{"compound": "CaPdO3", "space_group": "P6322", "method": "r2SCAN", "frequency of the lowest Γ-point optical mode (negative values denote imaginary frequencies) [cm-1]": 106.7, "mean high-frequency relative permittivity": 5.126, "polarization-averaged long-wavelength refractive index": 2.264, "optical anisotropy Δn (ne − no)": 0.730}
{"compound": "Bi3AsSe6", "space_group": "R3m", "system": "+1% biaxial strain in the (0001) plane", "method": "r2SCAN+D3(BJ)", "frequency of the lowest Γ-point optical mode (negative values denote imaginary frequencies) [cm-1]": -41.95}
{"compound": "Rb2CdGeSe4", "space_group": "I-42m", "method": "PET-OMat-S (machine-learned potential)", "frequency of the lowest Γ-point optical mode (negative values denote imaginary frequencies) [cm-1]": 44.23}
{"compound": "ordered Hg0.5Zn0.5S0.75Se0.25", "space_group": "P3m1", "method": "r2SCAN", "frequency of the lowest Γ-point optical mode (negative values denote imaginary frequencies) [cm-1]": 12.89}
{"compound": "TiGaSi", "space_group": "Cmcm", "system": "at 12 GPa", "method": "PBEsol", "frequency of the lowest Γ-point optical mode (negative values denote imaginary frequencies) [cm-1]": 130.5}
{"compound": "K2BaMgP2", "space_group": "P-4m2", "method": "PET-MAD-S 1.6 (machine-learned potential)", "frequency of the lowest Γ-point optical mode (negative values denote imaginary frequencies) [cm-1]": -65.65}
{"compound": "Ga8NP7", "space_group": "P-4m2", "method": "r2SCAN", "frequency of the lowest Γ-point optical mode (negative values denote imaginary frequencies) [cm-1]": 98.70, "orientation-averaged phonon thermal conductivity at room temperature [W/m-K]": 59.99, "basal-plane (⊥ c) lattice thermal conductivity at room temperature [W/m-K]": 59.29, "κph ∥ c at room temperature [W/m-K]": 61.40, "orientation-averaged phonon thermal conductivity at room temperature for isotopically pure material [W/m-K]": 63.03}
{"compound": "YSc2AlN4", "space_group": "R-3m", "system": "+1.6% biaxial strain in the (10-10) plane, other dimensions held", "method": "PET-OMat-S (machine-learned potential)", "frequency of the lowest Γ-point optical mode (negative values denote imaginary frequencies) [cm-1]": 112.1}